Calculated properties

InSn3Te4 (space group Pm-3m)
functional: linear response in PBEsol
EPC constant λ: 0.51

Sc3Rh4In (space group Im-3m)
functional: r2SCAN meta-GGA
energy above the convex hull of competing phases: -7 meV per atom
density of states at the Fermi level: 0.23 per eV per atom

SiCF2 (space group P3m1)
functional: r2SCAN meta-GGA
calculated smallest direct gap: 2.15 eV

NaMgBN2 (space group I-4m2)
functional: r2SCAN meta-GGA
magnetic moment: 0.00 μB/atom

1T-hafnium disulfide (space group P-3m1)
functional: r2SCAN+rVV10, averaged at 300 K
avg. m_h*: 0.79 m_e

Hg2RhSeF5 (space group Cm)
functional: r2SCAN+D4
magnetic moment: 0.00 μB/atom

RhZn2 (space group Cmcm)
functional: DFT (PBEsol)
formation energy: -0.38 eV per atom

Na2PtI6 (space group Fm-3m)
functional: r2SCAN meta-GGA
calculated bandgap: 0.45 eV

AcInAlH (space group P3m1)
functional: r2SCAN meta-GGA
formation energy: -0.56 eV per atom

CaF2 (space group Fm-3m)
functional: r2SCAN meta-GGA
formation energy: -4.25 eV per atom
experiment: formation enthalpy -1228 kJ/mol (fluorite, 298.15 K)

ordered Rb0.5K0.5F3 (space group I422)
functional: r2SCAN+rVV10
crystallographic density D_x: 3.04 g/cm3
energy above the convex hull of competing phases: 21 meV per atom
cohesive energy per atom: 2.47 eV per atom

ordered Rb0.5Na0.5PO3 (space group P1)
functional: r2SCAN+rVV10
energy above the convex hull of competing phases: 33 meV per atom

HfGeSe (space group P4/nmm), wavelength: 633, thickness: 10
functional: r2SCAN, from the optical spectrum
ħω_p (Drude): 2.74 eV

Ca2SnSe4 (space group Cmmm)
functional: HSE06 hybrid DFT
calculated bandgap: 1.19 eV

LaIO4 (space group Pc)
functional: r2SCAN+D4
crystallographic density D_x: 5.91 g/cm3
energy above the convex hull of competing phases: 24 meV per atom

ZrNbGe2Sb2 (space group P4mm)
functional: r2SCAN meta-GGA
calculated bandgap: 0.00 eV

Tl3InCl4 (space group Pmmn)
functional: r2SCAN+rVV10
cell volume per atom: 29.3 Å³/atom

KNa2B3O6 (space group Cc)
functional: r2SCAN meta-GGA
crystallographic density D_x: 2.46 g/cm3
energy above the convex hull of competing phases: 16 meV per atom
cohesive energy per atom: 5.65 eV per atom

YIrC (space group Pmmm)
functional: r2SCAN+rVV10
magnetic moment: 0.00 μB/atom

Li2CdGeO4 (space group I-4)
functional: HSE06 hybrid DFT
calculated smallest direct gap: 4.14 eV

KHf2SbO6 (space group R3m)
functional: r2SCAN meta-GGA
formation energy: -2.88 eV per atom

Hg3ZrTe2Br6 (space group P21/c), gap: HSE06, wavelength: 589, thickness: 500
functional: r2SCAN+rVV10
calculated Kane energy at the minimum direct band gap: 0.01 eV

Li7Si2 (space group P6/mmm)
functional: r2SCAN meta-GGA
magnetic moment: 0.00 μB/atom

Ba2AcAu3Si3 (space group Amm2)
functional: r2SCAN+rVV10, from the Fermi surface
⟨ω_p⟩: 3.18 eV